Calculated properties

rock-salt LaTe (Fm-3m) by MS2 → density of states within about 0.2 eV of the Fermi energy 0.641 states/eV per atom, avg. Fermi velocity v_F 7.062 10⁵ m/s
fluorite-type CoSi2 (Fm-3m), +1.2% uniaxial strain along [111] by DFT (PBE) → density of states within about 0.2 eV of the Fermi energy 0.340 states/eV per atom, avg. Fermi velocity v_F 7.511 10⁵ m/s
NbMoN2 (Pmm2), on the lattice of WMoN2 by r2SCAN meta-GGA → density of states within about 0.2 eV of the Fermi energy 0.384 states/eV per atom, avg. Fermi velocity v_F 4.782 10⁵ m/s
Al2MoRh (P4/mmm) by WC → density of states within about 0.2 eV of the Fermi energy 0.609 states/eV per atom, avg. Fermi velocity v_F 5.396 10⁵ m/s
Sn2NiCu2Ag3 (Pm), -2.25% biaxial strain in the (001) plane by DFT (PBE) → density of states within about 0.2 eV of the Fermi energy 0.382 states/eV per atom, strain-induced change in total energy 5.646 meV/atom, mean biaxial stress (tension positive) -2.218 GPa
HfTa2ZrSi4 (Pmm2) by r2SCAN meta-GGA → density of states within about 0.2 eV of the Fermi energy 0.397 states/eV per atom
Ga2PdLu (Cmmm), on the lattice of LaPdGa2 by r2SCAN meta-GGA → density of states within about 0.2 eV of the Fermi energy 0.439 states/eV per atom
WCuBa2O6 (Fm-3m) by LAK → density of states within about 0.2 eV of the Fermi energy 0.411 states/eV per atom
Sn2Zn3Pt3 (Pmm2) by r2SCAN meta-GGA → density of states within about 0.2 eV of the Fermi energy 0.285 states/eV per atom
ZrW9 (P-6m2) by r2SCAN meta-GGA → density of states within about 0.2 eV of the Fermi energy 0.916 states/eV per atom
MoTiCN (P3m1), +1% uniaxial strain along [0001], other dimensions held by DFT (PBEsol) → density of states within about 0.2 eV of the Fermi energy 0.892 states/eV per atom, avg. Fermi velocity v_F 2.581 10⁵ m/s, strain-induced change in total energy 1.878 meV/atom, uniaxial stress σ (positive in tension) 5.808 GPa
antiperovskite MgCNi3, -0.8% uniaxial strain along [001] by DFT (PBE) → density of states within about 0.2 eV of the Fermi energy 0.879 states/eV per atom, strain-induced change in total energy 0.588 meV/atom, uniaxial stress σ (positive in tension) -2.168 GPa
Cd2SnS2Se (Imm2) by DFT (PBE) → density of states within about 0.2 eV of the Fermi energy 0.136 states/eV per atom
V2CO (R-3m) by AM05 → density of states within about 0.2 eV of the Fermi energy 0.505 states/eV per atom, avg. Fermi velocity v_F 4.214 10⁵ m/s
Ru6MoW (P-6m2), -2% uniaxial strain along [0001] by DFT (PBE) → density of states within about 0.2 eV of the Fermi energy 1.036 states/eV per atom, strain-induced change in total energy 9.191 meV/atom, uniaxial stress σ (positive in tension) -10.11 GPa
SnAgF6 (P-1) by WC (remark: doubtful: it relaxed to a cell whose proportions differ from the given one's by over 8%) → density of states within about 0.2 eV of the Fermi energy 0.779 states/eV per atom
Si4C (Cm), -0.5% biaxial strain in the (0001) plane by r²SCAN+D3(BJ) → density of states within about 0.2 eV of the Fermi energy 0.093 states/eV per atom
CaSi2 (P6/mmm), on the lattice of BaSi2 by DFT (PBEsol) → density of states within about 0.2 eV of the Fermi energy 0.560 states/eV per atom, avg. Fermi velocity v_F 7.248 10⁵ m/s, C11 36.82 GPa, C12 66.72 GPa, C13 5.98 GPa, C33 26.65 GPa
Co3Fe4 (R3), at 10 GPa by DFT (PBE) (remark: doubtful) → density of states within about 0.2 eV of the Fermi energy 1.126 states/eV per atom, spin polarisation of the electronic states near the Fermi level -33.33 %
TiOsP (P-62m), -2% biaxial strain in the (10-10) plane by vdW-DF2 (remark: doubtful: the average over energy may be far from the value at the Fermi level itself, and can even change the other way) → density of states within about 0.2 eV of the Fermi energy 0.772 states/eV per atom
rock-salt LaSb, +1% biaxial strain in the (001) plane by revPBE+D3(BJ)-ATM (remark: doubtful) → density of states within about 0.2 eV of the Fermi energy 0.139 states/eV per atom
PbGe (P63mc), +1.5% biaxial strain in the (11-20) plane by r2SCAN meta-GGA → density of states within about 0.2 eV of the Fermi energy 0.122 states/eV per atom, strain-induced change in total energy 3.386 meV/atom, mean biaxial stress (tension positive) 1.250 GPa
bcc Bi by DFT (PBE) → density of states within about 0.2 eV of the Fermi energy 0.644 states/eV per atom
WCoS2Br2, two-dimensional structure by DFT-LDA → density of states within about 0.2 eV of the Fermi energy 0.843 states/eV per atom, spin polarisation of the electronic states near the Fermi level 15.54 %, largest local spin magnetic moment μ_spin 0.390 μ_B